{"formula": "orthorhombic Ca2LaIr(031)", "sg": "Pnma", "xc": "r²SCAN+rVV10", "surface energy [J/m2]": 0.69}
{"formula": "monoclinic Lu8Bi7SiO32", "sg": "C2", "xc": "r²SCANh", "volume [Å³/atom]": 12.3}
{"formula": "cubic Sr2Si(111)", "sg": "Fm-3m", "case": "slab: large", "xc": "the study of adsorption in HSE06+D4 (starting from r²SCAN's structures)", "remark": "at this coverage", "adsorption energy of H by HSE06+D4 [eV]": 0.03}
{"formula": "tetragonal Sr2GeSiAs4", "sg": "I-4", "xc": "r²SCAN+rVV10", "elongation of the equilibrium shape": 1.01, "flatness of the equilibrium shape": 1, "share of the equilibrium shape on its main form of face [%]": 35, "mean surface energy of the equilibrium shape [J/m²]": 0.73, "formation energy of a 5 nm particle [eV per atom]": -0.567, "sphericity of the equilibrium shape": 0.95}
{"formula": "monoclinic Ag2Al2TeS3", "sg": "C2", "xc": "r²SCAN", "volume [Å³/atom]": 23.3}
{"formula": "cubic CuCd15Se16", "sg": "Im-3m", "xc": "B3LYP", "calculated band gap [eV]": 0.00}
{"formula": "trigonal Bi7Ru16TaO48", "sg": "P-31m", "xc": "r²SCAN", "volume [Å³/atom]": 12.4}
{"formula": "orthorhombic MoCo2(001)", "sg": "Cmcm", "xc": "RPBE", "adsorption energy of H by RPBE [eV]": -0.62, "adsorption energy of OH by RPBE [eV]": -0.816, "adsorption energy of H less that of OH by RPBE [eV]": 0.19}
{"formula": "ZrTaN", "sg": "P4/nmm", "case": "(001) surface", "xc": "r²SCAN", "remark": "on (001), with the saddle 0.50 eV below the gas", "barrier to splitting gaseous H2O in r2SCAN [eV]": 0.00}
{"formula": "tetragonal BaCu2Sb2(116)", "sg": "I4/mmm", "xc": "r²SCAN", "adsorption energy of whole H2O in r2SCAN [eV]": -0.74}
{"formula": "triclinic Fe7Ga(PO4)8", "sg": "P1", "xc": "r²SCAN+U", "density [g/cm³]": 2.69, "energy above competing phases [meV/atom]": 28}
{"formula": "orthorhombic SrPd2Al(010)", "sg": "Pnma", "xc": "r²SCAN", "surface energy [J/m2]": 0.90}
{"formula": "rhombohedral BaNi12B6", "sg": "R-3m", "case": "Si at an interstitial site (Si_i)", "xc": "r²SCAN", "remark": "with one B atom pushed out of its site", "volume that one added Si atom takes up [Å³]": 16.0}
{"formula": "triclinic AgGe15Te8Se8(-311)", "sg": "P1", "xc": "r²SCAN", "surface energy [J/m2]": 0.23}
{"formula": "trigonal ZrGe2O6", "sg": "P-31m", "xc": "HSE06", "calculated least direct gap [eV]": 5.54, "density [g/cm³]": 5.90, "energy above competing phases [meV/atom]": 30}
{"formula": "orthorhombic TaV3C", "sg": "Pnma", "case": "B at an interstitial site (B_i)", "xc": "r²SCAN", "volume that one added B atom takes up [Å³]": 8.3, "change of the cell's net moment with one B atom added [μB]": 0.00}
{"formula": "monoclinic Ag2Ga2TeSe3(20-1)", "sg": "C2", "xc": "r²SCAN", "surface energy [J/m2]": 0.33}
{"formula": "Er2PdAl3", "sg": "P63/mmc", "xc": "r²SCAN", "mean energy of a set of vacancies [eV]": 1.69}
{"formula": "rhombohedral Ti2In2N", "sg": "R-3m", "case": "Ne at an interstitial site (Ne_i)", "xc": "r²SCAN", "binding energy of one added Ne atom [eV]": -3.76, "volume that one added Ne atom takes up [Å³]": 16.1, "change of the cell's net moment with one Ne atom added [μB]": 0.00}
{"formula": "monoclinic La2Y3Pt4", "sg": "P2_1/c", "xc": "r²SCAN", "net magnetic moment [μB/atom]": 0.00}
{"formula": "hexagonal LiZnGe", "sg": "P-6m2", "xc": "r²SCAN+rVV10", "density [g/cm³]": 5.05, "energy above competing phases [meV/atom]": -8, "cohesive energy [eV/atom]": 2.72, "states at Fermi level [per eV per atom]": 0.15}
{"formula": "orthorhombic InGaO2(102)", "sg": "Pbca", "xc": "r²SCAN", "surface energy [J/m2]": 0.55}
{"formula": "orthorhombic SrYAl3O7", "sg": "Cmm2", "xc": "r²SCAN", "density [g/cm³]": 3.96, "energy above competing phases [meV/atom]": 18, "cohesive energy [eV/atom]": 6.48}
{"formula": "Mg6NiO8", "sg": "Fm-3m", "case": "In on Ni's site", "xc": "r²SCAN, against HSE06's band edges", "defect's acceptor level, above the valence-band top [eV]": 1.37, "defect's deepest level, from the nearer band edge [eV]": 1.37, "peak of the defect's emission [eV]": 1.31, "defect's classical barrier to capture [eV]": 0.84}
{"formula": "BaNd4Se6", "sg": "Cmcm", "xc": "r²SCAN+rVV10", "density [g/cm³]": 6.17, "energy above competing phases [meV/atom]": 17, "states at Fermi level [per eV per atom]": 0.30}
{"formula": "monoclinic Mn16Rh15AgSi16", "sg": "Cm", "xc": "PBEsol", "volume [Å³/atom]": 13.2}
{"formula": "Be2Ge2AsP3", "sg": "C2", "xc": "HSE06", "calculated least direct gap [eV]": 1.80}
{"formula": "rhombohedral WO3", "sg": "R3c", "xc": "HSE06", "calculated least direct gap [eV]": 3.74, "calculated band gap with spin-orbit coupling [eV]": 3.60, "expt.": "WO3 (P21/c): smallest direct gap = 3.5 eV (direct optical gap, photoelectrochemical), band gap = 2.6 eV (n-type)"}
{"formula": "orthorhombic La2Pd4Al3", "sg": "Cmce", "xc": "r²SCAN", "phonon-limited resistivity at 300 K along the best direction in r2SCAN [μΩ cm]": 132.66, "ratio of the highest to the lowest resistivity by direction in r2SCAN": 1.40, "phonon-limited resistivity at 77 K by Ziman's formula in r2SCAN [μΩ cm]": 30.90, "rise of the phonon-limited resistivity with temperature at 300 K in r2SCAN [% per K]": 0.350, "Drude lifetime of the electrons at 300 K in r2SCAN [fs]": 5.5, "plasma energy in r2SCAN [eV]": 2.40}
{"formula": "melilite-type Ho2Be2SiO7", "xc": "r²SCAN", "formation energy [eV/atom]": -3.48}
{"formula": "cubic Rb2NaSbCl6", "sg": "Fm-3m", "xc": "HSE06", "calculated band gap [eV]": 3.89}
{"formula": "cubic MnRh2O4", "sg": "Fd-3m", "xc": "HSE06", "calculated least direct gap [eV]": 2.76, "density [g/cm³]": 6.79, "energy above competing phases [meV/atom]": -62}